Cs3Cl2Br in P-6m2; HSE06@PBE; calculated bandgap energy: 5.70 eV
Kr in Fm-3m, at 4 GPa; evGW0@r2SCAN; calculated bandgap energy: 11.63 eV; vs expt.: Kr (solid, Fm-3m) at ambient pressure: band gap = 11.7 eV (from Wannier series limit, n=2 and 3 lines, optical exciton series)